Simulation summary

We ran transition-state theory on HSE06-D3(BJ)//r2SCAN+rVV10 on the reaction Si3H8(g) + H* → SiH3* + Si2H6(g) (exchange with a surface group; the molecule's Si atom gives one of its own H atoms to the leaving group, and takes the surface's) at a surface Si atom on H-covered Si(001)-2×1 (2.36 nm² cell) (remark: not checked against measurements) and found that its log10 of the rate of crossing the barrier in s⁻¹ (from the gas at 1 Torr, per free site, 400 °C) is -8.2, its log10 of the rate of crossing the barrier in s⁻¹ (from the gas at 1 Torr, per free site, 600 °C) is -6.1, its log10 of the rate of crossing the barrier in s⁻¹ (from the gas at 1 Torr, per free site, 800 °C) is -4.6, its log10 of the rate of crossing the barrier in s⁻¹ (from the gas at 1 Torr, per free site, 1000 °C) is -3.6, its log10 of the rate constant of crossing the barrier in s⁻¹ (from the adsorbed state, 400 °C) is -0.9 and its log10 of the rate constant of crossing the barrier in s⁻¹ (from the adsorbed state, 600 °C) is 2.2.
When the etch step (*O)3Si(OH) + HF(g) → (*O)3SiF + H2O(g) (HF replacing OH) on amorphous SiO2 with 2.1 OSiMe3 and 2.1 OH per nm² (at the Si that starts bonded to O at 1.60, O at 1.61, O at 1.62 and O at 1.65 Å, whose 1.62 Å bond breaks, 1.45 nm² cell) is calculated with transition-state theory on HSE06-D3(BJ)//r2SCAN+rVV10 (remark: r2SCAN+rVV10 missed its lab check on barriers; one patch of a glass that a learned potential made; one site of one small amorphous model), the log10 of the rate of crossing the barrier in s⁻¹ (from the gas at 1 Torr, per free site, 25 °C) is -10.0, the log10 of the rate of crossing the barrier in s⁻¹ (from the gas at 1 Torr, per free site, 250 °C) is -4.8, the log10 of the rate of crossing the barrier in s⁻¹ (from the gas at 1 Torr, per free site, 600 °C) is -2.0, the log10 of the rate constant of crossing the barrier in s⁻¹ (from the adsorbed state, 25 °C) is -6.9, the log10 of the rate constant of crossing the barrier in s⁻¹ (from the adsorbed state, 250 °C) is 1.2 and the log10 of the rate constant of crossing the barrier in s⁻¹ (from the adsorbed state, 600 °C) is 5.5.